r2SCAN-D4/SMD//B3LYP-D4 run on the aqueous cleavage of the Si-N bond of SiF3-NHSiH3 (a cluster model of silicon nitride) by HF2⁻, 3 further explicit waters, etchant at 1 mol/L, associative path (remark: this method missed its lab check; the vibrations don't confirm a saddle) finished: relative Gibbs energy of TS1 (Si-F formation, 25 °C, separated reactants taken as zero) = 21.5 kJ mol⁻¹
ωB97M-V/SMD//B3LYP-D4 run on breaking of the Ge–Cl bond in Ge(OH)3-Cl by aqueous OH⁻, 3 further explicit waters, etchant at 1 mol/L, associative path (remark: this method missed its lab check; in ωB97M-V/SMD it lies below a neighboring minimum, so is no barrier from that side) finished: relative Gibbs energy of TS1 (Ge-O formation, 25 °C, separated reactants taken as zero) = 3.3 kJ mol⁻¹, G_rel of the 2nd TS (H transfer, 25 °C, reference: reactants at infinite separation) = 10.6 kJ mol⁻¹, free-energy change from the separated reactants to the third transition state at 25 °C (breaking of the Ge-Cl bond and transfer of 2 H) = 7.1 kJ mol⁻¹
ωB97M-V/SMD//B3LYP-D4 run on In(OH)2(H2O)-AsH2 + H2O2 reaction in water (In–As bond oxidation, cluster model of InAs), 3 further explicit waters, etchant at 1 mol/L, multistep oxidation (remark: this method missed its lab check; probably too high, as this functional overestimates saddles with a long O-O bond; includes the metal's uptake of water; the metal may hold too few waters) finished: Gibbs energy of the first transition state relative to the separated reactants (As-O forms, O-O breaks and 2 H transfers, 25 °C) = 116.9 kJ/mol
ωB97M-V/C-PCM//B3LYP-D4 run on oxidation of the Si–H bond in the SiGe cluster model Si(GeH3)2(OH)–H by H2O2 in aqueous solution, 3 further explicit waters, etchant at 1 mol/L, multistep oxidation (remark: this method missed its lab check; in ωB97M-V/SMD it lies below a neighboring minimum, so is no barrier from that side) finished: Gibbs energy of activation for TS1 measured from the separated reactants (Si-O formation and H transfer, 25 °C) = 81.9 kJ mol⁻¹
LC-ωPBE-D3(BJ)/SMD//B3LYP-D4 run on aqueous Si–N cleavage of the SiF3-NH2 cluster model of SiN_x with water as the reactant and H3PO4 as the promoter, 3 further explicit waters, etchant at 1 mol/L, associative path (remark: this method missed its lab check; no saddle was found, so a constrained structure stands in for it) finished: relative Gibbs energy of TS1 (Si-O formation, 25 °C, separated reactants taken as zero) = 36.5 kJ mol⁻¹
r2SCAN-D4/SMD//B3LYP-D4 run on aqueous cleavage of the Si-O bond of Si(CH3)2-O in the ring Si(CH3)2O(SiH2O)2 (a cluster model of a low-k organosilicate) by HF, 3 further explicit waters, etchant at 1 mol/L, associative path (remark: this method missed its lab check; in ωB97M-V/SMD it lies below a neighboring minimum, so is no barrier from that side) finished: Gibbs activation energy ΔG‡ of TS1 measured from the separate reactants (2 H transfers with formation of the Si-F bond, 25 °C) = 75.5 kJ mol⁻¹, ΔG(TS2, Si–O cleavage + 2 H transfers) vs. separated reactants at 25 °C = 78.9 kJ mol⁻¹
ωB97M-V/C-PCM//B3LYP-D4 run on OH⁻ attack on a SiF3-SnH3 cluster representing SiGeSn with Si–Sn bond rupture in aqueous medium, 3 further explicit waters, etchant at 1 mol/L, associative path (remark: this method missed its lab check; no saddle was found, so a constrained structure stands in for it; in ωB97M-V/SMD it lies below a neighboring minimum, so is no barrier from that side) finished: Gibbs energy of activation for TS1 measured from the separated reactants (Si-O formation and H transfer, 25 °C) = 34.8 kJ mol⁻¹
PBE0-D3(BJ)/SMD//B3LYP-D4 run on hydrolysis of the Si–O bond of Si(CH3)2(OH)-OSi(OH)3 (a low-k organosilicate cluster model) in aqueous solution, 3 further explicit waters, in pure water, associative path (remark: this method missed its lab check; in ωB97M-V/SMD it lies below a neighboring minimum, so is no barrier from that side) finished: Gibbs activation energy ΔG‡ of TS1 measured from the separate reactants (2 H transfers with formation of the Si-O bond, 25 °C) = 109.7 kJ mol⁻¹, G_rel of the 2nd TS (H transfer, 25 °C, reference: reactants at infinite separation) = 110.6 kJ mol⁻¹
PBE0-D3(BJ)/SMD//B3LYP-D4 run on the aqueous cleavage of the Ge-Ge bond of GeH(GeH3)F-GeH3 (a cluster model of germanium) by OH⁻, 3 further explicit waters, etchant at 1 mol/L, associative path (remark: this method missed its lab check; no saddle was found, so a constrained structure stands in for it) finished: relative Gibbs energy of TS1 (Ge-O formation, 25 °C, separated reactants taken as zero) = 31.4 kJ mol⁻¹, G(TS2) − G(separated reactants) for the Ge–Ge bond-breaking step at 25 °C = 68.6 kJ mol⁻¹
ωB97M-V/C-PCM//B3LYP-D4 run on aqueous-phase acidic hydrolysis of the silicon–nitrogen bond by H3O⁺ in silicon nitride modeled as the Si(NH2)F2-NH2 cluster, 3 further explicit waters, etchant at 1 mol/L, associative path (remark: this method missed its lab check; no saddle was found, so a constrained structure stands in for it; in ωB97M-V/SMD it lies below a neighboring minimum, so is no barrier from that side) finished: relative Gibbs energy of TS1 (Si-O formation, 25 °C, separated reactants taken as zero) = 22.2 kJ mol⁻¹
ωB97M-V/SMD//B3LYP-D4 run on Si–Ge oxidation reaction between ClO⁻ and the Si(GeH3)(OH)2–GeH3 molecular cluster model of SiGe in aqueous solution, 3 further explicit waters, etchant at 1 mol/L, multistep oxidation (remark: this method missed its lab check; the vibrations don't confirm a saddle) finished: relative Gibbs energy of TS1 (Si-O formation, 25 °C, separated reactants taken as zero) = 39.1 kJ mol⁻¹
ωB97M-V/SMD//B3LYP-D4 run on cleavage of the Ga–N bond by H2SO4 in water for the Ga(OH)2(H2O)-NHGa(OH)2(H2O) cluster model of GaN, 3 further explicit waters, etchant at 1 mol/L, its parts already together, a path on which the metal first binds the new group (remark: this method missed its lab check; the vibrations don't confirm a saddle; includes the metal's uptake of water; the metal may hold too few waters; forms with a further bridge, which can be much lower, were left out) finished: Gibbs energy of activation for TS1 measured from the separated reactants (Ga-O formation and H transfer, 25 °C) = -32.4 kJ mol⁻¹
PBE0-D3(BJ)/SMD//B3LYP-D4 run on the aqueous oxidation of the Si-Si bond of SiH2(OH)-SiH2PH2 (a cluster model of phosphorus-doped silicon) by peracetic acid, 3 further explicit waters, etchant at 1 mol/L, multistep oxidation (remark: this method missed its lab check; in ωB97M-V/SMD it lies below a neighboring minimum, so is no barrier from that side) finished: Gibbs activation energy ΔG‡ of TS1 measured from the separate reactants (2 H transfers with formation of the Si-O bond, 25 °C) = 68.6 kJ mol⁻¹
LC-ωPBE-D3(BJ)/SMD//B3LYP-D4 run on F⁻-induced Sn–O bond scission in the SnO2 model cluster Sn(OH)3-OSn(OH)3 in water, no further explicit waters, etchant at 1 mol/L, a path on which the metal first binds the new group (remark: this method missed its lab check; in ωB97M-V/SMD it lies below a neighboring minimum, so is no barrier from that side; includes the metal's uptake of water; the metal may hold too few waters; with so few waters the separated reactants lie too high, so the etchant seems too reactive; forms with a further bridge, which can be much lower, were left out) finished: relative Gibbs energy of TS1 (Sn-F formation, 25 °C, separated reactants taken as zero) = -44.7 kJ mol⁻¹
ωB97M-V/SMD//B3LYP-D4 run on Ge(OH)2F-SiH3 + H2O2 reaction in water (Ge–Si bond oxidation, cluster model of SiGe), 3 further explicit waters, etchant at 1 mol/L, multistep oxidation (remark: this method missed its lab check; no saddle was found, so a constrained structure stands in for it) finished: relative Gibbs energy of TS1 (Si-O formation, 25 °C, separated reactants taken as zero) = 31.7 kJ mol⁻¹
ωB97M-V/C-PCM//B3LYP-D4 run on the aqueous cleavage of the Si-O bond of Si(OSiH3)F2-OSiH3 (a cluster model of SiO2) by H3PO4, 3 further explicit waters, etchant at 1 mol/L, associative path (remark: this method missed its lab check; in ωB97M-V/SMD it lies below a neighboring minimum, so is no barrier from that side) finished: relative Gibbs energy of TS1 (Si-O formation, 25 °C, separated reactants taken as zero) = 33.2 kJ mol⁻¹, ΔG(TS2, 2 H transfers) vs. separated reactants at 25 °C = 56.8 kJ mol⁻¹
ωB97M-V/SMD//B3LYP-D4 run on hydrolysis of the Ge–H bond in the germanium cluster model Ge(GeH3)2F–H in aqueous solution, 3 further explicit waters, in pure water, associative path (remark: this method missed its lab check; no saddle was found, so a constrained structure stands in for it) finished: relative Gibbs energy of TS1 (Ge-O formation, 25 °C, separated reactants taken as zero) = 23.5 kJ mol⁻¹
LC-ωPBE-D3(BJ)/SMD//B3LYP-D4 run on aqueous-phase Si–O bond scission by HF + H3O⁺ in the SiO2 model cluster SiF3-OSiF3, 3 further explicit waters, etchant at 1 mol/L, its parts already together, associative path (remark: this method missed its lab check; in ωB97M-V/SMD it lies below a neighboring minimum, so is no barrier from that side) finished: Gibbs energy of activation for TS1 measured from the separated reactants (Si-F formation and H transfer, 25 °C) = 34.9 kJ mol⁻¹, free energy of the Si–O bond-breaking transition state TS4 relative to the isolated reactants at 25 °C = 32.0 kJ mol⁻¹
LC-ωPBE-D3(BJ)/SMD//B3LYP-D4 run on aqueous Si–N hydrolysis of the Si(OH)3-N(SiH3)2 cluster model of SiN_x with water as the attacking species, 3 further explicit waters, in pure water, associative path (remark: this method missed its lab check; in ωB97M-V/SMD it lies below a neighboring minimum, so is no barrier from that side) finished: Gibbs activation energy ΔG‡ of TS1 measured from the separate reactants (2 H transfers with formation of the Si-O bond, 25 °C) = 93.3 kJ mol⁻¹
r2SCAN-D4/SMD//B3LYP-D4 run on GeF3-SiH3 + H2O2 reaction in water (Ge–Si bond oxidation, cluster model of SiGe), 3 further explicit waters, etchant at 1 mol/L, multistep oxidation (remark: this method missed its lab check; no saddle was found, so a constrained structure stands in for it) finished: Gibbs energy of the first transition state relative to the separated reactants (Si-O forms, Ge-Si breaks and 2 H transfers, 25 °C) = 28.3 kJ/mol
LC-ωPBE-D3(BJ)/SMD//B3LYP-D4 run on Ge–Ge bond scission by HF2⁻ in water for the germanium model cluster GeH2(OH)–GeH3, 3 further explicit waters, etchant at 1 mol/L, direct path with no adduct (remark: this method missed its lab check; the vibrations don't confirm a saddle) finished: Gibbs free energy of the first transition state (Ge-F bond formation and Ge-Ge bond cleavage) relative to the separated reactants at 25 °C = 145.3 kJ mol⁻¹
ωB97M-V/C-PCM//B3LYP-D4 run on Si–Si hydrolysis of Si(OH)3-SiH3 (silicon cluster model, aqueous, HF-assisted), 3 further explicit waters, etchant at 1 mol/L, associative path (remark: this method missed its lab check; in ωB97M-V/SMD it lies below a neighboring minimum, so is no barrier from that side) finished: relative Gibbs energy of TS1 (Si-O formation, 25 °C, separated reactants taken as zero) = 63.9 kJ mol⁻¹
r2SCAN-D4/SMD//B3LYP-D4 run on the aqueous oxidation of the Si-Si bond of SiF3-Si(SiH3)3 (a cluster model of silicon) by HO2⁻, 3 further explicit waters, etchant at 1 mol/L, multistep oxidation (remark: this method missed its lab check; no saddle was found, so a constrained structure stands in for it) finished: relative Gibbs energy of TS1 (Si-O formation, 25 °C, separated reactants taken as zero) = 19.5 kJ mol⁻¹
ωB97M-V/C-PCM//B3LYP-D4 run on oxidation of the Si–H bond in the SiGe cluster model SiH(GeH3)F–H by H2O2 in aqueous solution, 3 further explicit waters, etchant at 1 mol/L, multistep oxidation (remark: this method missed its lab check; in ωB97M-V/SMD it lies below a neighboring minimum, so is no barrier from that side) finished: Gibbs energy of activation for TS1 measured from the separated reactants (Si-O formation and H transfer, 25 °C) = 41.1 kJ mol⁻¹